Computed values

EAM (force field) gives TaTiCo2Pt2Al2 (space group Pmm2, #25) (superlattice period 1 + 1) a Voigt–Reuss–Hill shear modulus of 50.87 GPa, a VRH-averaged elastic modulus E of 138.9 GPa, a highest phonon frequency at q = 0 for the cell used in the calculation of 324.1 cm⁻¹, an isotropic Poisson ratio (VRH) of 0.365, a longitudinal sound speed in the polycrystalline material of 4.642 km s⁻¹ and a transverse wave speed cT in a polycrystalline solid of 2.137 km s⁻¹.

PET-OMat-S (machine-learned potential) predicts that Rb2K2AgAuP2 (space group Pm, #6) (superlattice period 2 + 2) has a Voigt–Reuss–Hill shear modulus of 7.85 GPa, a VRH-averaged elastic modulus E of 20.72 GPa, an isotropic Poisson ratio (VRH) of 0.320, a longitudinal sound speed in the polycrystalline material of 2.685 km s⁻¹, a transverse wave speed cT in a polycrystalline solid of 1.381 km s⁻¹ and a Debye temperature ΘD from the average sound velocity of 146.5 K.

PET-OMAD-S (machine-learned potential) gives Zr2Cu2SiGeP2 (space group P-4m2, #115) (superlattice period 1 + 1) a Voigt–Reuss–Hill shear modulus of 83.83 GPa, a VRH-averaged elastic modulus E of 208.2 GPa, a highest phonon frequency at q = 0 for the cell used in the calculation of 321.7 cm⁻¹, an isotropic Poisson ratio (VRH) of 0.241, a longitudinal sound speed in the polycrystalline material of 6.143 km s⁻¹ and a transverse wave speed cT in a polycrystalline solid of 3.586 km s⁻¹.

PET-MAD-S 1.6 (machine-learned potential) predicts that VPd2 (space group Immm, #71) has a Voigt–Reuss–Hill shear modulus of 78.69 GPa, a VRH-averaged elastic modulus E of 206.7 GPa, an isotropic Poisson ratio (VRH) of 0.313, a longitudinal sound speed in the polycrystalline material of 5.283 km s⁻¹, a transverse wave speed cT in a polycrystalline solid of 2.756 km s⁻¹ and a Debye temperature ΘD from the average sound velocity of 380.1 K.

PET-MAD-S 1.6 (machine-learned potential) predicts that MgHfZr (space group P2_1/m, #11) (superlattice period 2 + 2) has a Voigt–Reuss–Hill shear modulus of 30.04 GPa, a VRH-averaged elastic modulus E of 78.00 GPa, an isotropic Poisson ratio (VRH) of 0.298, a longitudinal sound speed in the polycrystalline material of 3.847 km s⁻¹, a transverse wave speed cT in a polycrystalline solid of 2.063 km s⁻¹ and a Debye temperature ΘD from the average sound velocity of 241.0 K.

DFT (PBEsol) predicts that BiTeSe (space group C2/m) has a Voigt–Reuss–Hill shear modulus of 13.34 GPa, a VRH-averaged elastic modulus E of 34.78 GPa, an isotropic Poisson ratio (VRH) of 0.303, a longitudinal sound speed in the polycrystalline material of 2.537 km s⁻¹, a transverse wave speed cT in a polycrystalline solid of 1.348 km s⁻¹ and a Debye temperature ΘD from the average sound velocity of 142.2 K.

MACE-MPA-0 (machine-learned potential) predicts that CuPtAl3 (space group P2/m, #10) (superlattice period 1 + 1) has a Voigt–Reuss–Hill shear modulus of 66.06 GPa, a VRH-averaged elastic modulus E of 171.1 GPa, an isotropic Poisson ratio (VRH) of 0.295, a longitudinal sound speed in the polycrystalline material of 5.585 km s⁻¹, a transverse wave speed cT in a polycrystalline solid of 3.012 km s⁻¹ and a Debye temperature ΘD from the average sound velocity of 401.6 K.

PET-OMat-S (machine-learned potential) predicts that Zr2Mn2Co2SnPb (space group P-4m2, #115) (superlattice period 1 + 1) (remark: not the ground state) has a Voigt–Reuss–Hill shear modulus of 74.49 GPa, a VRH-averaged elastic modulus E of 189.7 GPa, an isotropic Poisson ratio (VRH) of 0.273, a longitudinal sound speed in the polycrystalline material of 4.962 km s⁻¹, a transverse wave speed cT in a polycrystalline solid of 2.771 km s⁻¹ and a Debye temperature ΘD from the average sound velocity of 366.4 K.

MACE-MPA-0+D3(BJ) (machine-learned potential) predicts that Hf2Fe3As2 (space group R3m, #160) has a Voigt–Reuss–Hill shear modulus of 67.07 GPa, a VRH-averaged elastic modulus E of 180.9 GPa, an elastic stiffness c11 of 302.9 GPa, an elastic stiffness c12 of 163.4 GPa, an elastic stiffness c13 of 157.9 GPa and an elastic stiffness c33 of 244.1 GPa.

PET-OMat-S (machine-learned potential) gives Fe2MnPt (space group P-6m2) a Voigt–Reuss–Hill shear modulus of 84.90 GPa, a VRH-averaged elastic modulus E of 234.6 GPa, an elastic stiffness c11 of 466.0 GPa, an elastic stiffness c12 of 298.3 GPa, an elastic stiffness c13 of 240.8 GPa and an elastic stiffness c33 of 483.0 GPa.

MACE-MPA-0 (machine-learned potential) predicts that cubic CaNbO3 has a Voigt–Reuss–Hill shear modulus of 65.92 GPa, a VRH-averaged elastic modulus E of 177.4 GPa, an elastic stiffness c11 of 376.2 GPa, an elastic stiffness c12 of 99.12 GPa, an elastic stiffness c44 of 38.05 GPa and a highest phonon frequency at q = 0 for the cell used in the calculation of 586.5 cm⁻¹.

SevenNet-l3i5 (machine-learned potential) predicts that purple plague (AuAl2) (space group Fm-3m) has a Voigt–Reuss–Hill shear modulus of 20.96 GPa, a VRH-averaged elastic modulus E of 58.88 GPa, an elastic stiffness c11 of 124.0 GPa, an elastic stiffness c12 of 92.06 GPa, an elastic stiffness c44 of 25.17 GPa and an isotropic Poisson ratio (VRH) of 0.404.

PET-OMat-S (machine-learned potential) predicts that Fe3Co3Pt2 (space group Pmm2, #25) (superlattice period 1 + 1) has a Voigt–Reuss–Hill shear modulus of 109.2 GPa, a VRH-averaged elastic modulus E of 275.9 GPa, a highest phonon frequency at q = 0 for the cell used in the calculation of 272.2 cm⁻¹, an isotropic Poisson ratio (VRH) of 0.263, a longitudinal sound speed in the polycrystalline material of 5.076 km s⁻¹ and a transverse wave speed cT in a polycrystalline solid of 2.878 km s⁻¹.

PET-OMat-S (machine-learned potential) predicts that La2VWN4 (space group P4/mmm, #123) (superlattice period 1 + 1) has a Voigt–Reuss–Hill shear modulus of 119.9 GPa, a VRH-averaged elastic modulus E of 291.1 GPa, an elastic stiffness c11 of 434.4 GPa, an elastic stiffness c12 of 136.9 GPa, an elastic stiffness c13 of 76.99 GPa and an elastic stiffness c33 of 201.9 GPa.

PET-OMAD-S (machine-learned potential) predicts that NbAsP (space group Cm, #8) has a Voigt–Reuss–Hill shear modulus of 81.65 GPa, a VRH-averaged elastic modulus E of 203.7 GPa, an isotropic Poisson ratio (VRH) of 0.247, a longitudinal sound speed in the polycrystalline material of 6.075 km s⁻¹, a transverse wave speed cT in a polycrystalline solid of 3.521 km s⁻¹ and a Debye temperature ΘD from the average sound velocity of 455.1 K.

PET-OMat-S (machine-learned potential) predicts that RhNi3 (space group I4/mmm) has a Voigt–Reuss–Hill shear modulus of 91.08 GPa, a VRH-averaged elastic modulus E of 237.2 GPa, an elastic stiffness c11 of 270.3 GPa, an elastic stiffness c12 of 164.6 GPa, an elastic stiffness c13 of 162.6 GPa and an elastic stiffness c33 of 278.1 GPa.

SevenNet-l3i5 (machine-learned potential) predicts that half-Heusler YbPtSb has a Voigt–Reuss–Hill shear modulus of 26.74 GPa, a VRH-averaged elastic modulus E of 72.40 GPa, an elastic stiffness c11 of 121.0 GPa, an elastic stiffness c12 of 63.43 GPa, an elastic stiffness c44 of 25.44 GPa and an isotropic Poisson ratio (VRH) of 0.354.

PET-OMAD-S (machine-learned potential) gives BaSrMgZnSi2 (space group Pm, #6) (superlattice period 2 + 2) a Voigt–Reuss–Hill shear modulus of 26.39 GPa, a VRH-averaged elastic modulus E of 64.86 GPa, an isotropic Poisson ratio (VRH) of 0.229, a longitudinal sound speed in the polycrystalline material of 4.264 km s⁻¹, a transverse wave speed cT in a polycrystalline solid of 2.529 km s⁻¹ and a Debye temperature ΘD from the average sound velocity of 285.7 K.

MACE-MPA-0 (machine-learned potential) gives Ni3Pd3Sn2 (space group P2_1/m, #11) (superlattice period 2 + 2) a Voigt–Reuss–Hill shear modulus of 32.53 GPa, a VRH-averaged elastic modulus E of 90.76 GPa, an isotropic Poisson ratio (VRH) of 0.395, a longitudinal sound speed in the polycrystalline material of 4.279 km s⁻¹, a transverse wave speed cT in a polycrystalline solid of 1.781 km s⁻¹ and a Debye temperature ΘD from the average sound velocity of 244.1 K.

MACE-MPA-0 (machine-learned potential) predicts that La2Ir3NiAs2P2 (space group P2) (2 + 2 superlattice) has a Voigt–Reuss–Hill shear modulus of 43.31 GPa, a VRH-averaged elastic modulus E of 117.0 GPa, an isotropic Poisson ratio (VRH) of 0.351, a longitudinal sound speed in the polycrystalline material of 4.259 km s⁻¹, a transverse wave speed cT in a polycrystalline solid of 2.041 km s⁻¹ and a Debye temperature ΘD from the average sound velocity of 260.9 K.

PET-OMat-S (machine-learned potential) gives CdY3Al2 (space group P4/mmm, #123) a Voigt–Reuss–Hill shear modulus of 30.34 GPa, a VRH-averaged elastic modulus E of 78.03 GPa, an elastic stiffness c11 of 75.43 GPa, an elastic stiffness c12 of 51.65 GPa, an elastic stiffness c13 of 54.07 GPa and an elastic stiffness c33 of 76.07 GPa.

MACE-MPA-0 (machine-learned potential) gives NdPt2SiGe (space group I4mm, #107) (superlattice period 1 + 1) a Voigt–Reuss–Hill shear modulus of 33.58 GPa, a VRH-averaged elastic modulus E of 91.59 GPa, a highest phonon frequency at q = 0 for the cell used in the calculation of 311.0 cm⁻¹, an isotropic Poisson ratio (VRH) of 0.364, a longitudinal sound speed in the polycrystalline material of 3.709 km s⁻¹ and a transverse wave speed cT in a polycrystalline solid of 1.717 km s⁻¹.

PET-OMat-S (machine-learned potential) gives Hf2ZrTaW4Si4 (space group Aem2) (2 + 2 superlattice) a Voigt–Reuss–Hill shear modulus of 103.3 GPa, a VRH-averaged elastic modulus E of 264.8 GPa, an isotropic Poisson ratio (VRH) of 0.282, a longitudinal sound speed in the polycrystalline material of 5.174 km s⁻¹, a transverse wave speed cT in a polycrystalline solid of 2.849 km s⁻¹ and a Debye temperature ΘD from the average sound velocity of 374.7 K.

PET-OMat-S (machine-learned potential) predicts that CsRbCaMgSb2 (space group Pmm2) (1 + 1 superlattice) has a Voigt–Reuss–Hill shear modulus of 11.25 GPa, a VRH-averaged elastic modulus E of 27.96 GPa, a highest phonon frequency at q = 0 for the cell used in the calculation of 209.0 cm⁻¹, an isotropic Poisson ratio (VRH) of 0.242, a longitudinal sound speed in the polycrystalline material of 2.993 km s⁻¹ and a transverse wave speed cT in a polycrystalline solid of 1.746 km s⁻¹.

MACE-MPA-0 (machine-learned potential) gives LuScMn2Ru2Si2Ge2 (space group C222, #21) (superlattice period 1 + 1) a Voigt–Reuss–Hill shear modulus of 51.41 GPa, a VRH-averaged elastic modulus E of 136.7 GPa, a highest phonon frequency at q = 0 for the cell used in the calculation of 420.5 cm⁻¹, an isotropic Poisson ratio (VRH) of 0.330, a longitudinal sound speed in the polycrystalline material of 5.189 km s⁻¹ and a transverse wave speed cT in a polycrystalline solid of 2.615 km s⁻¹.

SevenNet-l3i5 (machine-learned potential) gives CaCoRuSiGe (space group P4mm, #99) (superlattice period 1 + 1) a Voigt–Reuss–Hill shear modulus of 38.58 GPa, a VRH-averaged elastic modulus E of 102.0 GPa, an isotropic Poisson ratio (VRH) of 0.322, a longitudinal sound speed in the polycrystalline material of 4.990 km s⁻¹, a transverse wave speed cT in a polycrystalline solid of 2.557 km s⁻¹ and a Debye temperature ΘD from the average sound velocity of 332.1 K.

PET-OMat-S (machine-learned potential) gives Ba3PtPd4Au4 (space group C2/m, #12) (superlattice period 1 + 1) a Voigt–Reuss–Hill shear modulus of 30.85 GPa, a VRH-averaged elastic modulus E of 82.22 GPa, a highest phonon frequency at q = 0 for the cell used in the calculation of 169.4 cm⁻¹, an isotropic Poisson ratio (VRH) of 0.333, a longitudinal sound speed in the polycrystalline material of 3.291 km s⁻¹ and a transverse wave speed cT in a polycrystalline solid of 1.648 km s⁻¹.

MACE-MPA-0 (machine-learned potential) predicts that TiPdNiAl (space group F-43m, #216) has a Voigt–Reuss–Hill shear modulus of 27.61 GPa, a VRH-averaged elastic modulus E of 77.86 GPa, an elastic stiffness c11 of 149.6 GPa, an elastic stiffness c12 of 141.4 GPa, an elastic stiffness c44 of 73.63 GPa and a highest phonon frequency at q = 0 for the cell used in the calculation of 260.9 cm⁻¹.

MACE-MPA-0 (machine-learned potential) predicts that Mn10FeCo (space group Cmmm, #65) (superlattice period 1 + 1) has a Voigt–Reuss–Hill shear modulus of 75.33 GPa, a VRH-averaged elastic modulus E of 192.5 GPa, an isotropic Poisson ratio (VRH) of 0.278, a longitudinal sound speed in the polycrystalline material of 5.415 km s⁻¹, a transverse wave speed cT in a polycrystalline solid of 3.005 km s⁻¹ and a Debye temperature ΘD from the average sound velocity of 447.8 K.

PET-OMat-S (machine-learned potential) gives Pt2Al (space group I4/mmm) a Voigt–Reuss–Hill shear modulus of 65.55 GPa, a VRH-averaged elastic modulus E of 177.2 GPa, an elastic stiffness c11 of 332.7 GPa, an elastic stiffness c12 of 100.8 GPa, an elastic stiffness c13 of 168.0 GPa and an elastic stiffness c33 of 251.7 GPa.

PET-OMat-S (machine-learned potential) predicts that HfTiFe4Al2 (space group P4/nmm) (2 + 2 superlattice) has a Voigt–Reuss–Hill shear modulus of 92.14 GPa, a VRH-averaged elastic modulus E of 232.4 GPa, an isotropic Poisson ratio (VRH) of 0.261, a longitudinal sound speed in the polycrystalline material of 5.943 km s⁻¹, a transverse wave speed cT in a polycrystalline solid of 3.379 km s⁻¹ and a Debye temperature ΘD from the average sound velocity of 476.2 K.

MACE-MPA-0 (machine-learned potential) predicts that RhPtAg (space group P2/c) (2 + 2 superlattice) has a Voigt–Reuss–Hill shear modulus of 63.04 GPa, a VRH-averaged elastic modulus E of 168.4 GPa, an isotropic Poisson ratio (VRH) of 0.336, a longitudinal sound speed in the polycrystalline material of 4.234 km s⁻¹, a transverse wave speed cT in a polycrystalline solid of 2.104 km s⁻¹ and a Debye temperature ΘD from the average sound velocity of 280.3 K.